monoclinic Cs3Tl2InO6 (C2/m) / HSEsol (remark: doubtful: it includes the strain energy of another functional's geometry) / energy of mixing from CsTlO2 and CsInO2 in the R-3m structure: 0.599 meV/atom